With r2SCAN with HSE06's shift, we obtain for glassy Ge$_{11}$Se$_{79}$Te$_{10}$ (remark: a learned potential made the glass; this method failed a lab check: Tauc gap, between like materials) a computed Tauc gap energy E$_T$ of 1.31 eV. Calculations on glassy Hf$_{0.86}$Ti$_{0.09}$Ta$_{0.05}$O$_{2.025}$ with r²SCAN (remark: a learned potential made the glass) yield a static relative permittivity ε$_r$ of 19.6. With r²SCAN, we obtain for glassy As$_8$Ge$_{47}$Se$_{45}$ (remark: a learned potential made the glass) a static relative permittivity ε$_r$ of 19.3. With r2SCAN+rVV10, we obtain for glassy In$_{0.54}$Hf$_{0.27}$Al$_{0.19}$O$_{1.635}$ (remark: a learned potential made the glass) a density of 7.051 g/cm^3, an elastic modulus (E) of 120 GPa, an average cation CN of 5.64, an average bond length of 2.090 Å and an energy of formation of -2.62 eV atom⁻¹. Calculations on glassy Ge$_7$S$_{80}$Sb$_{13}$ with a learned potential yield a density of 2.778 g/cm^3 and an atom density of 35.93 atoms/nm³. With r2SCAN with HSE06's shift, we obtain for glassy Sn$_{0.65}$Ge$_{0.22}$Zn$_{0.13}$O$_{1.87}$ (remark: a learned potential made the glass) a computed Tauc gap energy E$_T$ of 2.48 eV and a real part of the refractive index at 633 nm of 2.001. Calculations on amorphous Hf58Sr23Si19 oxynitride with 6% N with r²SCAN (remark: a learned potential made the glass) yield a static relative permittivity ε$_r$ of 14.7. With r²SCAN, we obtain for glassy Hf$_{0.82}$La$_{0.1}$Y$_{0.08}$O$_x$N$_y$ (N/(N+O) = 0.32) (remark: a learned potential made the glass) a static relative permittivity ε$_r$ of 21.7. Calculations on amorphous Hf67Ta33 oxide with r2SCAN+rVV10 (remark: a learned potential made the glass) yield a density of 9.058 g/cm^3, an elastic modulus (E) of 141 GPa, an average cation CN of 6.34, an average bond length of 2.076 Å and an energy of formation of -3.48 eV atom⁻¹. With r²SCAN, we obtain for amorphous Sn69Ga15Si11Ge5 oxide (remark: a learned potential made the glass) a static relative permittivity ε$_r$ of 12.4. With r2SCAN+rVV10, we obtain for glassy As$_{20}$Ge$_{48}$Te$_{32}$ (remark: a learned potential made the glass) a density of 5.302 g/cm^3, an elastic modulus (E) of 33.9 GPa, an average coordination number Z of 3.17, an average bond length of 2.584 Å and an energy of formation of 0.0908 eV atom⁻¹. Calculations on glassy As$_{16}$Sb$_{19}$Se$_{65}$ with a learned potential yield a density of 4.763 g/cm^3 and an atom density of 33.18 atoms/nm³. Calculations on glassy Ge$_{10}$Sb$_{14}$Te$_{76}$ with r2SCAN+D3 (remark: a learned potential made the glass) yield a ΔE$_f$ of 0.0502 eV atom⁻¹. With r2SCAN with HSE06's shift, we obtain for glassy Ge$_{0.71}$Ba$_{0.17}$Nb$_{0.12}$O$_{1.89}$ (remark: a learned potential made the glass) a computed Tauc gap energy E$_T$ of 4.76 eV and a real part of the refractive index at 633 nm of 1.780. With r²SCAN, we obtain for glassy Sn$_{0.45}$Mg$_{0.26}$In$_{0.18}$Ga$_{0.11}$O$_{1.595}$ (remark: a learned potential made the glass) a static relative permittivity ε$_r$ of 12.7. Calculations on glassy Sn$_{0.39}$In$_{0.36}$Ga$_{0.25}$O$_{1.695}$ with r2SCAN with HSE06's shift (remark: a learned potential made the glass) yield a real part of the refractive index at 633 nm of 2.053.